Task: estimate the HSE06 on r²SCAN+rVV10 geometries result for a vacuum-separated HfO₂ (001) slab containing 6 cation layers and constructed from the monoclinic structure (space group P21/c) (with 1 H2O taken up on each face per 26 Å² cell) (remark: not checked against measurements).
Answer: energy measured from the monoclinic (P21/c) bulk and a reservoir of free H₂O at 0 K 125.7 meV per cation

Q: What does one-shot HSE06 on r²SCAN+rVV10 orbitals and geometries give for a free-standing (-111) film of 8 cation layers cut from monoclinic (P21/c) Hf0.5Zr0.5O2 (Hf and Zr in alternate planes, with 4 H2O taken up on each face per 44 Å² cell) (remark: not checked against measurements)?
A: The energy measured from the monoclinic (P21/c) bulk and a reservoir of free H₂O at 0 K is -52.0 meV per cation.